Relaxed structures from a DFT study of these cases:
- O on N's site with added H near the interface of Si3N4 on the polar faces of GaN
- O on N's site near the interface of Si3N4 on the polar faces of GaN

They can include metastable forms and reference structures, such as a clean host or a free molecule. Learned potentials proposed many of the starting structures, and made any amorphous part.

A periodic cell (Ga75H22N145OSi50, charge +2), relaxed in r2SCAN:
293
Lattice="11.4786 0 0 -0.4415 11.4701 0 -0.2932 -0.2245 23.9293" pbc="T T T"
H 7.227 10.3 0.026
N 10.155 1.232 0.445
N 0.027 6.628 0.552
N 9.179 4.403 0.69
N 1.68 0.43 0.848
N 6.986 1.966 0.804
N 3.834 2.713 0.843
N 0.757 3.565 0.841
N 6.125 4.981 0.766
N 2.161 8.854 0.832
N 10.532 9.632 0.786
N 4.296 11.092 0.785
N 3.051 5.775 0.878
N 8.298 7.354 0.933
N 5.257 8.078 0.894
N 7.41 10.403 1.014
Ga 8.734 2.496 1.237
Ga 0.396 1.677 1.35
Ga 10.129 7.836 1.341
Ga 9.224 10.972 1.303
Ga 6.52 0.273 1.441
Ga 3.369 0.901 1.449
Ga 5.684 3.172 1.4
Ga 10.946 4.872 1.414
Ga 4.748 6.261 1.406
Ga 1.777 7.028 1.359
Ga 0.835 10.18 1.374
Ga 2.577 4.081 1.459
Ga 7.838 5.557 1.452
Ga 3.91 9.338 1.484
Ga 6.99 8.614 1.551
N 0.349 1.732 3.336
N 8.789 2.495 3.266
N 10.961 4.824 3.344
N 10.097 7.84 3.322
N 9.212 10.932 3.296
N 6.524 0.191 3.401
N 3.466 0.941 3.407
N 5.646 3.255 3.368
N 2.565 3.995 3.408
N 7.865 5.542 3.38
N 4.808 6.313 3.386
N 1.685 7.084 3.36
N 3.9 9.359 3.411
N 0.807 10.116 3.362
N 6.991 8.609 3.464
Ga 7.005 1.99 3.942
Ga 1.676 0.444 3.972
Ga 10.084 1.231 3.978
Ga 3.895 2.726 4.016
Ga 0.8 3.496 3.98
Ga 9.199 4.255 3.96
Ga 6.091 5.021 4.007
Ga 3.02 5.798 3.965
Ga -0.056 6.591 3.997
Ga 8.332 7.326 3.991
Ga 5.217 8.078 4.045
Ga 2.116 8.858 4.009
Ga 10.523 9.648 3.952
Ga 7.447 10.425 3.99
Ga 4.336 11.152 4.045
N 6.999 1.977 5.925
N 0.808 3.492 5.946
N 9.2 4.259 5.921
N 3.015 5.794 5.947
N 10.521 9.639 5.945
N 1.68 0.439 5.962
N 10.086 1.212 5.955
N 3.894 2.731 5.976
N 6.105 5.022 5.96
N -0.077 6.569 5.982
N 8.324 7.334 5.96
N 5.215 8.088 5.991
N 2.122 8.865 5.972
N 7.447 10.409 5.954
N 4.335 11.148 5.999
Ga 10.965 4.748 6.543
Ga 7.872 5.531 6.537
Ga 10.081 7.868 6.476
Ga 6.55 0.203 6.585
Ga 3.439 0.954 6.607
Ga 0.375 1.714 6.608
Ga 8.751 2.476 6.568
Ga 5.665 3.229 6.576
Ga 2.574 4.01 6.583
Ga 4.779 6.29 6.584
Ga 1.719 7.077 6.568
Ga 6.984 8.628 6.552
Ga 3.886 9.365 6.601
Ga 0.807 10.138 6.608
Ga 9.202 10.907 6.594
N 8.75 2.482 8.532
N 5.663 3.224 8.535
N 10.971 4.749 8.505
N 7.885 5.556 8.486
N 4.783 6.281 8.545
N 1.688 7.073 8.537
O 10.078 7.891 8.51
N 6.991 8.63 8.506
N 6.541 0.184 8.556
N 3.438 0.951 8.571
N 0.385 1.707 8.592
N 2.575 4.009 8.556
N 3.878 9.344 8.554
N 0.807 10.11 8.602
N 9.207 10.887 8.569
Ga -0.07 6.517 9.008
Ga 9.192 4.275 9.118
Ga 6.12 4.996 9.141
Ga 8.241 7.328 9.115
Ga 5.22 8.077 9.131
Ga 10.079 1.227 9.19
Ga 6.985 1.967 9.183
Ga 3.898 2.733 9.209
Ga 0.842 3.486 9.225
Ga 3.014 5.782 9.183
Ga 2.138 8.835 9.228
Ga 7.429 10.399 9.193
Ga 4.314 11.134 9.169
Ga 1.711 0.431 9.279
Ga 10.557 9.772 9.33
N -0.194 6.698 10.936
H 0.566 7.385 10.927
N 9.242 4.365 11.04
N 8.314 7.387 11.008
N 10.068 1.246 11.129
N 6.178 4.96 11.094
N 3.064 5.749 11.142
N 5.24 8.042 11.071
N 4.278 11.087 11.109
N 7.01 1.962 11.151
N 3.911 2.73 11.165
N 0.849 3.528 11.225
N 2.14 8.768 11.212
N 7.427 10.398 11.16
N 1.714 0.397 11.257
N 10.544 9.747 11.319
Ga 6.476 0.167 11.725
Ga 8.788 2.576 11.694
Ga 11.001 4.852 11.664
Ga 7.892 5.616 11.714
Ga 4.88 6.231 11.701
Ga 6.976 8.604 11.712
Ga 5.678 3.2 11.784
Ga 9.988 7.951 11.756
Ga 3.955 9.3 11.76
Ga 3.483 0.945 11.874
Ga 0.356 1.696 11.85
Ga 2.632 3.993 11.938
Ga 9.105 11.029 11.9
Ga 2.054 7.015 12.06
Ga 0.938 10.091 12.051
H 3.683 1.09 13.442
H 0.231 1.52 13.386
N 8.968 2.964 13.539
N 6.105 0.012 13.554
N 10.823 5.226 13.563
N 8.097 5.787 13.618
N 5.012 6.114 13.598
N 9.997 7.832 13.63
N 6.984 8.282 13.589
N 2.951 4.299 13.795
N 1.428 7.137 13.802
N 4.058 8.696 13.755
N 9.04 -0.003 13.928
N 5.582 3.139 13.864
H 0.005 4.556 14.008
N 1.556 9.821 13.976
H 6.554 3.392 14.085
Si 9.165 4.584 14.075
H 4.276 9.638 14.125
Si 8.396 7.426 14.168
Si 5.497 7.619 14.212
Si -0.22 6.85 14.282
Si 4.562 4.654 14.366
H 0.458 2.668 14.457
H 9.337 10.975 14.49
Si 5.622 1.34 14.605
Si 2.396 8.382 14.551
Si 6.97 11.181 14.624
Si 8.854 1.729 14.711
N 0.552 3.428 15.133
N 7.279 1.385 15.277
Si 2.179 3.918 15.275
Si 0.887 10.619 15.271
N 1.518 0.823 15.508
N 9.223 4.349 15.735
N 10.666 10.655 15.686
N 3.374 2.749 15.839
N 4.665 0.469 15.905
N 10.109 1.852 15.904
N 5.693 7.661 15.914
N 8.47 7.864 15.861
N 6.596 10.181 15.928
N -0.385 6.801 16.015
N 4.714 4.842 16.087
Si 10.625 3.474 16.176
N 2.808 8.057 16.202
Si -0.103 0.814 16.301
Si 3.023 1.189 16.281
H 9.043 5.126 16.359
N 1.96 5.271 16.394
Si 7.042 8.597 16.456
Si 9.806 7.593 16.913
Si 4.385 7.939 16.931
N 1.291 10.038 16.901
Si 5.281 10.876 16.934
Si 4.543 3.348 16.987
H 6.444 2.084 17.088
Si 3.452 5.402 17.212
Si 0.508 5.759 17.165
Si -0.365 10.204 17.312
N 4.253 9.592 17.541
N 11.083 4.216 17.615
Si 2.514 9.19 17.632
N 5.698 2.369 17.726
H 6.816 6.047 17.84
N 2.594 1.361 17.925
N 10.303 8.921 17.948
N -0.142 0.323 18.012
N 9.402 6.434 18.091
N 4.074 6.701 18.112
N 6.857 0.128 18.179
N 3.495 4.006 18.196
N 7.086 8.773 18.161
H 2.059 0.615 18.345
N 0.609 6.757 18.592
H 8.724 2.148 18.702
Si 7.929 5.992 18.801
Si 2.676 2.734 18.942
Si 7.374 10.367 18.893
N 9.649 2.21 19.12
Si 10.065 3.889 19.06
Si 5.908 1.279 19.165
N 8.36 4.427 19.342
N 2.109 8.857 19.348
Si 10.362 0.689 19.43
Si 10.57 6.514 19.381
N 8.982 10.675 19.509
Si 6.505 8.127 19.732
Si 10.111 9.299 19.659
Si 4.282 6.277 19.841
N 4.979 -0.071 19.958
N 1.306 3.029 19.972
Si 1.608 7.271 19.953
N 3.83 2.294 20.111
N 10.936 4.979 20.08
N 5.431 4.901 20.174
N 2.568 5.862 20.277
N 7.501 6.861 20.253
N 9.9 7.771 20.324
N 4.897 7.925 20.282
N 6.643 9.755 20.327
N 6.409 2.474 20.378
Si 7.119 4.04 20.444
N 2.144 0.322 20.508
Si 1.132 4.655 20.621
N -0.028 9.891 20.61
Si 1.717 10.068 20.599
Si 3.778 0.738 20.8
Si 4.901 3.366 20.762
Si 4.782 9.735 20.814
N 10.99 0.938 21.14
Si 1.132 1.598 21.059
H -0.388 10.705 21.125
Si 8.695 7.373 21.479
H 0.165 8.234 21.53
N 0.705 7.37 21.569
N 3.137 9.877 21.688
Si 7.262 10.096 21.927
N 8.362 0.288 22.146
N 7.362 4.306 22.181
N 0.776 4.83 22.33
N 8.207 8.747 22.332
N 4.512 3.638 22.418
N 9.547 6.027 22.37
N 5.531 10.147 22.415
H 7.556 0.835 22.472
N 4.077 0.941 22.477
Si 9.801 1.261 22.497
N 1.673 2.299 22.544
N 10.119 3.035 22.525
H 5.489 6.126 22.572
Si -0.163 6.237 22.651
Si 8.968 4.397 22.839
Si 5.782 4.727 22.942
Si 3.425 2.406 23.048
Si 0.378 3.352 23.045
Si 4.049 10.828 22.963
H 1.926 8.625 23.738
H 10.163 9.387 23.693
H 5.003 7.909 23.803
H 7.953 7.286 23.851

A periodic cell (Ga75H22N145OSi50, charge +2), relaxed in r2SCAN:
293
Lattice="11.4786 0 0 -0.4415 11.4701 0 -0.2932 -0.2245 23.9293" pbc="T T T"
H 7.28 10.33 0.035
N 10.158 1.241 0.453
N 0.032 6.632 0.547
N 9.184 4.414 0.685
N 1.69 0.437 0.832
N 6.984 1.982 0.786
N 3.835 2.721 0.838
N 0.762 3.575 0.834
N 6.127 4.99 0.762
N 2.168 8.857 0.819
N 10.532 9.642 0.797
N 4.296 11.096 0.779
N 3.053 5.783 0.873
N 8.301 7.354 0.916
N 5.253 8.083 0.876
N 7.42 10.417 1.032
Ga 8.729 2.518 1.209
Ga 0.414 1.692 1.325
Ga 10.13 7.83 1.316
Ga 0.852 10.187 1.349
Ga 9.232 10.99 1.308
Ga 6.51 0.291 1.409
Ga 3.375 0.91 1.442
Ga 5.682 3.185 1.393
Ga 10.95 4.879 1.41
Ga 7.839 5.561 1.448
Ga 4.75 6.266 1.399
Ga 1.78 7.034 1.356
Ga 2.581 4.09 1.454
Ga 6.988 8.608 1.515
Ga 3.914 9.344 1.48
N 8.775 2.535 3.241
N 0.377 1.758 3.312
N 10.966 4.835 3.342
N 10.1 7.831 3.298
N 0.83 10.129 3.341
N 6.504 0.219 3.372
N 3.465 0.957 3.401
N 5.648 3.269 3.363
N 2.571 4.011 3.405
N 7.868 5.559 3.379
N 4.81 6.321 3.379
N 1.689 7.097 3.356
N 6.987 8.598 3.432
N 3.908 9.37 3.407
N 9.213 10.945 3.361
Ga 10.103 1.325 3.893
Ga 7.001 2.009 3.937
Ga 10.571 9.608 3.885
Ga 7.371 10.414 3.906
Ga 1.682 0.458 3.97
Ga 3.898 2.742 4.018
Ga 0.813 3.523 3.987
Ga 9.204 4.285 3.969
Ga 6.094 5.034 4.009
Ga 3.025 5.811 3.969
Ga -0.046 6.596 4.003
Ga 8.339 7.337 3.993
Ga 5.215 8.08 4.044
Ga 2.129 8.865 4.013
Ga 4.327 11.167 4.044
N 10.105 1.29 5.896
N 7.007 1.99 5.92
N 9.212 4.284 5.929
N 3.02 5.812 5.944
N 10.536 9.639 5.919
N 7.407 10.412 5.901
N 1.679 0.456 5.958
N 3.899 2.747 5.975
N 0.81 3.517 5.951
N 6.113 5.038 5.958
N -0.07 6.594 5.979
N 8.339 7.356 5.963
N 5.226 8.102 5.986
N 2.123 8.886 5.972
Ga 9.19 10.961 5.959
N 4.341 11.166 5.994
Ga 10.093 7.87 6.527
Ga 6.546 0.228 6.597
Ga 3.446 0.972 6.616
Ga 0.395 1.742 6.619
Ga 8.746 2.51 6.58
Ga 5.669 3.248 6.585
Ga 2.581 4.03 6.596
Ga 10.977 4.784 6.582
Ga 7.876 5.549 6.553
Ga 4.782 6.303 6.593
Ga 1.724 7.094 6.588
Ga 6.992 8.628 6.567
Ga 3.895 9.379 6.607
Ga 0.818 10.162 6.628
H 9.381 10.599 7.855
N 8.767 2.485 8.532
N 5.676 3.234 8.538
N 10.989 4.793 8.537
N 7.894 5.569 8.494
N 4.795 6.29 8.542
N 1.718 7.098 8.533
N 7.014 8.635 8.513
N 3.901 9.36 8.548
N 6.56 0.189 8.559
N 3.447 0.965 8.573
N 0.389 1.722 8.591
N 2.58 4.02 8.556
O 10.118 7.91 8.555
N 0.81 10.129 8.607
N 9.238 10.85 8.826
Ga 9.207 4.294 9.139
Ga 8.271 7.333 9.149
Ga 5.228 8.078 9.148
Ga 10.103 1.269 9.236
Ga 6.994 1.978 9.201
Ga 3.903 2.752 9.223
Ga 6.125 5.011 9.164
Ga 3.026 5.795 9.207
Ga 0.008 6.541 9.164
Ga 2.161 8.857 9.245
Ga 4.319 11.145 9.188
Ga 1.721 0.449 9.299
Ga 0.847 3.509 9.252
Ga 7.387 10.382 9.263
Ga 10.653 9.714 9.487
N 8.366 7.385 11.033
N 9.204 4.339 11.053
N 6.149 4.986 11.108
N 3.008 5.803 11.145
N -0.061 6.642 11.053
N 5.258 8.046 11.076
N 4.282 11.095 11.118
N 10.066 1.239 11.158
N 6.998 1.962 11.159
N 3.902 2.757 11.171
N 0.832 3.525 11.239
N 2.157 8.834 11.191
N 7.425 10.395 11.202
N 1.715 0.42 11.265
N 10.577 9.733 11.415
Ga 6.468 0.168 11.748
Ga 8.773 2.566 11.719
Ga 10.965 4.859 11.673
Ga 7.875 5.616 11.733
Ga 4.802 6.25 11.718
Ga 7 8.584 11.735
Ga 5.67 3.217 11.793
Ga 1.689 7.052 11.836
Ga 10.099 7.88 11.784
Ga 3.948 9.284 11.773
Ga 3.488 0.966 11.878
Ga 0.361 1.709 11.875
Ga 2.613 4.051 11.94
Ga 9.115 11.014 11.945
Ga 0.975 10.108 12.08
H 3.691 1.097 13.446
H 0.226 1.504 13.405
N 6.107 0.01 13.571
N 8.957 2.948 13.56
N 10.806 5.196 13.591
N 8.091 5.769 13.635
N 5.022 6.098 13.605
N 6.993 8.268 13.604
N 1.407 7.129 13.745
N 10.002 7.807 13.657
N 4.071 8.679 13.749
N 2.959 4.276 13.804
N 9.041 -0.017 13.947
N 5.59 3.13 13.873
H -0.004 4.527 14.017
N 1.586 9.814 13.976
H 6.562 3.386 14.092
Si 9.161 4.569 14.097
H 4.274 9.612 14.143
Si 8.405 7.409 14.176
Si 5.502 7.602 14.212
Si -0.206 6.828 14.291
Si 4.564 4.646 14.369
H 0.461 2.651 14.47
Si 2.397 8.329 14.5
H 9.338 10.962 14.514
Si 5.626 1.338 14.617
Si 6.969 11.171 14.638
Si 8.852 1.717 14.732
N 0.56 3.402 15.156
N 7.279 1.371 15.301
Si 2.185 3.904 15.278
Si 0.905 10.598 15.269
N 1.531 0.804 15.511
N 10.678 10.641 15.682
N 3.383 2.736 15.85
N 9.215 4.324 15.759
N 4.67 0.459 15.916
N 10.114 1.834 15.917
N 5.7 7.643 15.916
N 8.473 7.848 15.872
N 6.597 10.165 15.937
N -0.378 6.782 16.029
N 4.719 4.831 16.095
Si 10.628 3.458 16.188
N 2.813 8.036 16.177
Si -0.09 0.8 16.296
Si 3.031 1.176 16.288
H 9.044 5.105 16.379
N 1.962 5.254 16.402
Si 7.045 8.58 16.459
Si 9.812 7.577 16.914
Si 4.383 7.922 16.915
N 1.294 10.02 16.902
Si 5.279 10.858 16.935
Si 4.549 3.34 16.993
H 6.445 2.07 17.088
Si 3.455 5.391 17.211
Si 0.512 5.745 17.17
Si -0.36 10.19 17.306
N 4.253 9.572 17.538
N 11.086 4.205 17.626
Si 2.517 9.164 17.616
N 5.706 2.361 17.733
N 2.597 1.35 17.932
H 6.815 6.041 17.85
N 10.307 8.91 17.949
N -0.136 0.309 18.011
N 9.403 6.426 18.1
N 4.071 6.694 18.112
N 6.86 0.114 18.182
N 3.502 3.999 18.204
N 7.091 8.761 18.166
H 2.053 0.608 18.345
N 0.612 6.744 18.6
H 8.744 2.136 18.665
Si 7.931 5.985 18.807
Si 2.675 2.728 18.941
Si 7.379 10.355 18.892
N 9.649 2.2 19.125
Si 10.068 3.881 19.064
Si 5.921 1.268 19.163
N 8.361 4.419 19.346
N 2.114 8.847 19.345
Si 10.366 0.679 19.421
Si 10.572 6.507 19.384
N 8.985 10.666 19.511
Si 6.506 8.118 19.731
Si 10.116 9.292 19.654
Si 4.283 6.271 19.836
N 4.982 -0.073 19.961
N 1.302 3.024 19.97
Si 1.614 7.265 19.951
N 3.817 2.297 20.126
N 10.934 4.973 20.089
N 5.435 4.897 20.178
N 2.572 5.855 20.281
N 7.504 6.857 20.261
N 9.905 7.768 20.328
N 4.898 7.918 20.284
N 6.644 9.748 20.328
N 6.406 2.465 20.383
Si 7.119 4.03 20.441
N 2.146 0.316 20.512
Si 1.135 4.652 20.615
N -0.023 9.885 20.609
Si 1.721 10.061 20.591
Si 3.779 0.737 20.798
Si 4.9 3.362 20.761
Si 4.785 9.729 20.811
N 10.992 0.934 21.139
Si 1.134 1.595 21.055
H -0.383 10.698 21.125
Si 8.698 7.375 21.477
H 0.172 8.236 21.529
N 0.712 7.371 21.573
N 3.14 9.87 21.687
Si 7.262 10.091 21.924
N 8.365 0.284 22.151
N 7.365 4.303 22.181
N 0.782 4.832 22.327
N 8.213 8.748 22.341
N 4.517 3.639 22.419
N 9.551 6.03 22.372
N 5.534 10.143 22.419
H 7.555 0.84 22.451
N 4.078 0.939 22.477
Si 9.804 1.262 22.481
N 1.674 2.298 22.543
N 10.12 3.034 22.525
H 5.495 6.131 22.567
Si -0.157 6.238 22.642
Si 8.971 4.402 22.831
Si 5.786 4.73 22.934
Si 3.427 2.407 23.041
Si 0.382 3.355 23.036
Si 4.048 10.825 22.953
H 1.94 8.621 23.726
H 10.146 9.408 23.704
H 7.957 7.275 23.831
H 4.986 7.912 23.785

A periodic cell (Ga75H22N145OSi50, charge +2), relaxed in HSE06:
293
Lattice="11.4786 0 0 -0.4415 11.4701 0 -0.2932 -0.2245 23.9293" pbc="T T T"
H 7.19 10.287 0.015
N 10.157 1.228 0.43
N 0.028 6.619 0.529
N 9.183 4.398 0.682
N 6.991 1.962 0.822
N 3.84 2.712 0.825
N 0.76 3.565 0.826
N 6.13 4.975 0.755
N 10.542 9.629 0.82
N 4.308 11.084 0.763
N 3.063 5.76 0.879
N 8.297 7.346 0.917
N 5.271 8.065 0.884
N 2.159 8.853 0.867
N 1.678 0.423 0.989
N 7.403 10.392 0.996
Ga 8.735 2.499 1.236
Ga 0.375 1.7 1.338
Ga 1.778 7.001 1.329
Ga 10.125 7.811 1.309
Ga 9.208 10.978 1.272
Ga 6.528 0.268 1.44
Ga 3.41 0.906 1.426
Ga 5.689 3.173 1.395
Ga 10.947 4.867 1.403
Ga 7.841 5.549 1.445
Ga 4.759 6.251 1.402
Ga 0.836 10.164 1.424
Ga 2.58 4.068 1.453
Ga 3.939 9.333 1.457
Ga 7.001 8.606 1.551
N 0.321 1.773 3.319
N 8.791 2.501 3.269
N 10.96 4.832 3.335
N 1.686 7.048 3.327
N 10.092 7.815 3.29
N 9.192 10.949 3.268
N 6.529 0.192 3.4
N 3.512 0.957 3.382
N 5.654 3.261 3.365
N 2.566 3.983 3.405
N 7.871 5.54 3.376
N 4.815 6.311 3.383
N 3.941 9.36 3.382
N 7.01 8.606 3.464
N 0.809 10.11 3.509
Ga 1.703 0.552 3.85
Ga 7.008 1.995 3.944
Ga 2.205 8.774 3.931
Ga 10.426 9.616 3.878
Ga 10.077 1.238 3.984
Ga 3.914 2.738 4.026
Ga 0.794 3.522 3.995
Ga 9.205 4.258 3.972
Ga 6.1 5.022 4.013
Ga 3.032 5.778 3.966
Ga -0.055 6.588 3.998
Ga 8.336 7.312 4.004
Ga 7.438 10.428 4
Ga 4.348 11.154 4.049
Ga 5.243 8.07 4.05
Ga 0.823 10.15 5.817
N 1.696 0.502 5.887
N 7.004 1.98 5.926
N 9.213 4.266 5.931
N 3.018 5.798 5.942
N 2.167 8.834 5.91
N 10.482 9.625 5.895
N 10.092 1.209 5.957
N 3.9 2.735 5.98
N 0.804 3.505 5.957
N 6.112 5.028 5.96
N -0.067 6.581 5.971
N 8.343 7.337 5.971
N 5.225 8.092 5.99
N 7.454 10.41 5.96
N 4.336 11.151 5.996
Ga 10.1 7.859 6.524
Ga 6.555 0.208 6.597
Ga 3.447 0.959 6.619
Ga 0.372 1.725 6.619
Ga 8.756 2.483 6.581
Ga 5.672 3.236 6.588
Ga 2.576 4.015 6.598
Ga 10.972 4.772 6.585
Ga 7.877 5.533 6.556
Ga 4.782 6.293 6.594
Ga 1.718 7.073 6.586
Ga 6.995 8.627 6.571
Ga 3.901 9.371 6.613
Ga 9.206 10.913 6.614
H 0.71 10.159 7.861
N 8.758 2.486 8.536
N 5.666 3.231 8.54
N 10.982 4.796 8.538
N 7.886 5.559 8.495
N 4.786 6.287 8.543
N 1.709 7.098 8.53
O 10.107 7.905 8.55
N 7.004 8.627 8.518
N 6.541 0.188 8.561
N 3.432 0.955 8.578
N 0.387 1.714 8.598
N 2.572 4.014 8.558
N 3.883 9.351 8.552
N 9.215 10.881 8.581
N 0.795 10.128 8.864
Ga 9.2 4.285 9.139
Ga 8.255 7.322 9.144
Ga 10.08 1.229 9.212
Ga 6.987 1.974 9.196
Ga 3.9 2.748 9.223
Ga 6.117 5.005 9.164
Ga 3.021 5.785 9.206
Ga -0.004 6.546 9.168
Ga 5.228 8.077 9.151
Ga 7.425 10.401 9.211
Ga 4.313 11.138 9.193
Ga 0.834 3.507 9.25
Ga 2.18 8.817 9.296
Ga 1.723 0.502 9.366
Ga 10.49 9.754 9.447
N 8.357 7.377 11.028
N 10.058 1.231 11.144
N 9.199 4.336 11.053
N 6.142 4.981 11.107
N 3.001 5.799 11.145
N -0.067 6.642 11.056
N 5.249 8.043 11.08
N 4.273 11.087 11.124
N 6.99 1.959 11.155
N 3.896 2.752 11.173
N 0.824 3.526 11.238
N 2.158 8.821 11.223
N 7.427 10.392 11.17
N 1.716 0.435 11.315
N 10.531 9.74 11.389
Ga 6.47 0.159 11.731
Ga 8.768 2.56 11.709
Ga 10.956 4.859 11.671
Ga 7.87 5.611 11.73
Ga 4.798 6.245 11.719
Ga 6.997 8.584 11.722
Ga 5.666 3.213 11.791
Ga 1.681 7.04 11.85
Ga 10.087 7.882 11.776
Ga 3.947 9.279 11.793
Ga 3.499 0.966 11.898
Ga 0.338 1.718 11.882
Ga 2.607 4.046 11.936
Ga 9.097 11.018 11.943
Ga 0.949 10.102 12.068
H 0.174 1.52 13.416
H 3.747 1.115 13.471
N 6.113 0.01 13.56
N 8.947 2.943 13.552
N 10.802 5.187 13.591
N 8.09 5.761 13.632
N 5.018 6.084 13.605
N 6.986 8.256 13.596
N 9.995 7.796 13.65
N 2.951 4.27 13.803
N 1.396 7.12 13.753
N 4.064 8.668 13.757
N 9.033 -0.013 13.949
N 5.582 3.122 13.873
H -0.013 4.52 14.019
N 1.57 9.803 13.972
H 6.55 3.378 14.096
Si 9.159 4.561 14.089
Si 8.398 7.398 14.171
Si 5.498 7.589 14.208
H 4.27 9.593 14.162
Si -0.218 6.818 14.288
Si 4.554 4.633 14.37
H 0.461 2.645 14.48
Si 2.385 8.323 14.501
H 9.33 10.969 14.512
Si 5.613 1.332 14.602
Si 6.962 11.176 14.637
Si 8.845 1.718 14.729
N 0.559 3.397 15.162
N 7.269 1.369 15.296
Si 2.182 3.904 15.282
Si 0.902 10.591 15.268
N 1.53 0.798 15.509
N 10.678 10.641 15.678
N 3.377 2.734 15.846
N 9.211 4.313 15.75
N 4.665 0.458 15.907
N 10.113 1.831 15.91
N 5.696 7.636 15.912
N 8.467 7.841 15.866
N 6.591 10.162 15.93
N -0.39 6.771 16.025
N 4.705 4.824 16.094
Si 10.623 3.454 16.183
N 2.808 8.031 16.179
Si -0.09 0.797 16.289
Si 3.029 1.173 16.283
H 9.037 5.092 16.371
N 1.953 5.248 16.408
Si 7.038 8.577 16.448
Si 9.806 7.57 16.909
Si 4.381 7.919 16.911
N 1.29 10.016 16.898
Si 5.276 10.857 16.927
Si 4.538 3.332 16.991
H 6.422 2.045 17.075
Si 3.447 5.386 17.211
Si 0.497 5.738 17.166
Si -0.363 10.187 17.301
N 4.247 9.569 17.525
N 11.074 4.205 17.622
Si 2.514 9.157 17.605
N 5.69 2.343 17.723
N 2.591 1.349 17.925
H 6.811 6.042 17.851
N 10.304 8.903 17.94
N -0.139 0.304 18.004
N 9.402 6.419 18.097
N 4.066 6.69 18.107
N 6.849 0.109 18.176
N 3.502 3.994 18.207
N 7.086 8.758 18.157
H 2.045 0.608 18.336
N 0.606 6.739 18.592
H 8.736 2.139 18.694
Si 7.932 5.983 18.805
Si 2.678 2.72 18.94
Si 7.372 10.351 18.88
N 9.654 2.2 19.122
Si 10.066 3.882 19.059
Si 5.907 1.266 19.155
N 8.361 4.418 19.346
N 2.115 8.838 19.335
Si 10.366 0.675 19.415
Si 10.571 6.504 19.38
N 8.982 10.663 19.498
Si 10.112 9.288 19.64
Si 6.506 8.114 19.719
Si 4.281 6.269 19.826
Si 1.609 7.257 19.936
N 4.985 -0.081 19.956
N 1.31 3.022 19.972
N 3.822 2.28 20.119
N 10.937 4.97 20.083
N 5.433 4.895 20.181
N 2.569 5.852 20.271
N 7.501 6.851 20.255
N 9.9 7.766 20.322
N 4.899 7.917 20.272
N 6.646 9.742 20.318
N 6.402 2.469 20.367
Si 7.113 4.035 20.436
N 2.143 0.309 20.501
Si 1.137 4.651 20.607
N -0.022 9.88 20.59
Si 1.722 10.054 20.573
Si 3.777 0.719 20.794
Si 4.901 3.354 20.751
Si 4.79 9.726 20.797
Si 1.135 1.59 21.046
N 10.994 0.927 21.134
H -0.379 10.695 21.102
Si 8.693 7.368 21.469
H 0.153 8.214 21.497
N 0.7 7.355 21.551
N 3.145 9.877 21.669
Si 7.271 10.082 21.911
N 8.372 0.273 22.142
N 7.363 4.292 22.176
N 0.783 4.82 22.319
N 8.209 8.735 22.334
H 7.561 0.826 22.435
N 4.517 3.626 22.409
N 9.544 6.018 22.363
N 5.54 10.136 22.401
N 4.072 0.929 22.473
Si 9.805 1.255 22.477
N 1.669 2.278 22.546
N 10.12 3.026 22.521
H 5.488 6.116 22.564
Si -0.169 6.22 22.62
Si 8.968 4.389 22.829
Si 5.785 4.715 22.926
Si 4.062 10.82 22.937
Si 3.428 2.401 23.029
Si 0.378 3.344 23.028
H 10.225 9.398 23.727
H 7.942 7.283 23.837
H 5.031 7.886 23.795
H 1.892 8.657 23.774
